Computed values

Cd2SeTe (R3m) by DFT (PBEsol) => formation energy from the elements -0.45 eV per atom
TaAs (I4₁md) by DFT (r2SCAN) => formation energy from the elements -0.63 eV per atom
cryolite-type YNa₃Cl₆ by SCAN (remark: doubtful: it includes the strain energy of another functional's geometry) => formation energy from the elements -2.32 eV per atom
PbSi₅ (P3m1) by PET-OMat-S (machine-learned potential) => formation energy from the elements 0.25 eV per atom
InAg (P4/mmm) by DFT (PBE) => formation energy from the elements 0.02 eV per atom
TaSTe (P6̄m2) by DFT (PBEsol) (remark: doubtful: it includes the strain energy of another functional's geometry) => formation energy from the elements -0.69 eV per atom
hexagonal K3Bi (P63/mmc) by MS2 (remark: doubtful: it includes the strain energy of another functional's geometry) => formation energy from the elements -0.36 eV per atom [measured: formation enthalpy = -54.1 kcal/mol (Na3Bi type, 298 K)]
TiAl₂SrO₆ (R32) by DFT (PBEsol) => formation energy from the elements -2.86 eV per atom
P₃Se₂S (P3̄m1) by DFT (LDA) => formation energy from the elements 0.16 eV per atom
ordered Sc₀.₅Al₀.₂₅Ga₀.₂₅N (P1̄), P-1 order with 60% unlike pairs by DFT (PBE) => formation energy from the elements -1.18 eV per atom
CaSr₂TeO₆ (C2/m) by DFT (PBE) (remark: doubtful: it includes the strain energy of another functional's geometry) => formation energy from the elements -2.38 eV per atom
ordered Hf₀.₄Zr₀.₆O₂ (R3̄m) by SevenNet-l3i5+D3(BJ) (machine-learned potential) => formation energy from the elements -3.43 eV per atom